Crystal & System & Theory & Remark & Result \\
\hline
Si–O bond hydrolysis of SiH$_3$-OH in water & microsolvated by 3 additional waters, in pure water, associative channel & r2SCAN-D4/SMD//B3LYP-D4 & this method missed its lab check; in ωB97M-V/SMD it lies below a neighboring minimum, so is no barrier from that side & G(TS1) − ΣG(isolated reactants) at 25 °C (Si–O bond formation and 2 H transfers) 77.1 kJ/mol; ΔG(TS2, Si–O cleavage + 2 H transfers) vs. separated reactants at 25 °C 76.6 kJ/mol \\
Si–Si cleavage through NH$_3$-assisted water attack on SiH(OH)$_2$-SiH$_3$ (a molecular model of silicon) in aqueous solution & 3 additional explicit water molecules, 1 M etchant, associative mechanism & LC-ωPBE-D3(BJ)/SMD//B3LYP-D4 & this method missed its lab check; in ωB97M-V/SMD it lies below a neighboring minimum, so is no barrier from that side & free energy of the Si–O bond-forming transition state TS1 relative to the isolated reactants at 25 °C 47.7 kJ/mol; G$_{rel}$ of the 2nd TS (H transfer, 25 °C, reference: reactants at infinite separation) 46.0 kJ/mol \\
the aqueous cleavage of the Si-N bond of Si(OSiH3)(NH2)2-NHSiH3 (a cluster model of silicon oxynitride) by HF with H3PO4 & 3 further explicit waters, etchant at 1 mol/L, its parts already together, associative path & ωB97M-V/C-PCM//B3LYP-D4 & this method missed its lab check & free energy of the Si–F bond-forming transition state TS1 relative to the isolated reactants at 25 °C 12.1 kJ/mol; ΔG(INT1, adduct) at 25 °C relative to separated reactants -37.4 kJ/mol; G(INT2, adduct) − G(separated reactants) at 25 °C -62.6 kJ/mol; relative Gibbs energy of the third transition state (Si-O bond formation, 25 °C, separated reactants = 0) -24.2 kJ/mol; ΔG(INT3, adduct) vs. separated reactants at 25 °C -53.0 kJ/mol; relative Gibbs energy of TS4 (2 H transfers, 25 °C, separated reactants taken as zero) -42.4 kJ/mol \\
aq. ClO⁻ oxidation of SiF$_3$-SiH$_3$ (Si-Si bond, Si cluster model) & multistep oxidation in 1 M etchant with 3 extra explicit solvent waters & LC-ωPBE-D3(BJ)/SMD//B3LYP-D4 & this method missed its lab check; no saddle was found, so a constrained structure stands in for it & ΔG‡(TS1) vs. separated reactants (Si–O formation + H transfer, 25 °C) 44.2 kJ/mol \\